Simulation summary

At the HSE06 level, Hf₂ZrTiN₄ [Pmmm, #47] shows a computed energy band gap of 0.00 eV.

At the HSEsol level, TaReTe₄ [Pmma, #51] shows a median optical transition energy of 3.469 eV.